DFT results

Crystal & Space group & Case & Method & Remark & Result \\
\hline
RuCoNi$_{2}$Si$_{8}$ & P2/m & at 5 GPa & PBE & - & density of states within about 0.4 eV of the Fermi level 0.276 states/eV per atom \\
WMo$_{2}$VTe$_{8}$ & Pm & +1.2% biaxial strain in the (001) plane & PBE+D3(BJ) & - & density of states within about 0.4 eV of the Fermi level 0.374 states/eV per atom; energy relative to the unstrained cell 3.341 meV/atom; mean in-plane stress, positive in tension 1.871 GPa \\
Zr3Ta3Mo2Si4 & Amm2 & - & PBEsol & - & density of states within about 0.4 eV of the Fermi level 0.643 states/eV per atom \\
NbMoPt$_{4}$Si$_{6}$ & Pm & -1.5% uniaxial strain along [010] & PBEsol & - & density of states within about 0.4 eV of the Fermi level 0.227 states/eV per atom; energy relative to the unstrained cell 2.029 meV/atom; uniaxial stress, positive in tension -2.957 GPa \\
TiNiCu$_{2}$Al$_{8}$ & P422 & +2.4% biaxial strain in the (110) plane & PBEsol & - & density of states within about 0.4 eV of the Fermi level 0.455 states/eV per atom; energy relative to the unstrained cell 6.723 meV/atom; mean in-plane stress, positive in tension 3.145 GPa \\
BaW6O18 & P6mm & +1.5% biaxial strain in the (0001) plane & PBEsol & - & density of states within about 0.4 eV of the Fermi level 0.173 states/eV per atom; mean in-plane stress, positive in tension 6.341 GPa \\
Ti3ZrNb2N6 & P3m1 & - & r2SCAN+rVV10 & - & density of states within about 0.4 eV of the Fermi level 0.409 states/eV per atom \\
monoclinic Nb$_{6}$C$_{5}$ & - & -1.2% biaxial strain in the (001) plane & optB88-vdW & - & density of states within about 0.4 eV of the Fermi level 0.333 states/eV per atom \\
δ-MoN & P6$_{3}$mc & -1% uniaxial strain along [0001] & PBE & - & density of states within about 0.4 eV of the Fermi level 0.399 states/eV per atom; uniaxial stress, positive in tension -5.870 GPa \\
WMoTe$_{4}$ & P2$_{1}$/m & +1.2% uniaxial strain along [100] & PBE+D3(BJ) & doubtful: the average over energy may be far from the value at the Fermi level itself, and can even change the other way & density of states within about 0.4 eV of the Fermi level 0.352 states/eV per atom \\
CoNi$_{3}$Cu$_{8}$ & Pm-3m & - & LAK & - & density of states within about 0.4 eV of the Fermi level 0.521 states/eV per atom; spin polarisation near the Fermi level -7.64 %; largest spin moment on one atom 1.964 μB \\
TaW$_{2}$Mo$_{3}$C$_{6}$ & P3m1 & - & PBE & - & density of states within about 0.4 eV of the Fermi level 0.290 states/eV per atom \\